Calculated properties

1. W2NbC3 (P-3m1): PBE density of states at the Fermi level 0.430 states/eV per atom
2. Ti₂Se₂STe (P3m1), at p = 4 GPa: LDA density of states at the Fermi level 0.652 states/eV per atom
3. HfSeTe (C2/m): r2SCAN+rVV10 density of states at the Fermi level 0.062 states/eV per atom
4. Mo₂Co₃Pt₃ (Pmmm): r2SCAN density of states at the Fermi level 0.986 states/eV per atom, spin polarisation near the Fermi level 42.80 %, largest spin moment on one atom 1.485 μB
5. Mn₃CoNi₂P₃ (Amm2): r2SCAN density of states at the Fermi level 0.592 states/eV per atom, spin polarisation near the Fermi level -3.76 %, largest spin moment on one atom 3.309 μB
6. SrHfBi₂Sb₄ (P4/mmm), at p = 3 GPa: PBE (remark: doubtful: the k-mesh, or the interpolation on it, may be too coarse) density of states at the Fermi level 0.736 states/eV per atom
7. Ti2Se3Te (P3m1), +1% biaxial strain in the (0001) plane, other dimensions held: PBE+D3(BJ) density of states at the Fermi level 0.491 states/eV per atom, energy relative to the unstrained cell 1.494 meV/atom, mean in-plane stress, positive in tension 1.246 GPa
8. Ta₂MoGa (Fm3̄m): LDA density of states at the Fermi level 1.312 states/eV per atom, mean Fermi velocity 2.848 10⁵ m/s